Crystal; System; Theory; Remark; Standard deviation σ of the entire In, Ga and H hyperfine pattern in ESR [mT]; Overall ESR hyperfine broadening from In, Ga and H nuclei (standard deviation σ, single dominant nucleus excluded) [mT]; Spin participation ratio (as a fraction of a cell of about 170 atoms)
low-density a-InGaZnO4 (ρ = 5.24 g/cm³); "O vacancy (charge +1; the missing O was bonded to 1 In, 2 Ga and 1 Zn; nearest metals Ga at 1.8 Å, Ga at 1.9 Å, In at 2.7 Å, Zn at 2.9 Å and Zn at 3.7 Å)"; LAK on r2SCAN geometries; "not checked against measurements; a learned potential made the glass; this form is never the stable one in HSE06"; 75.1; 11.5; 0.042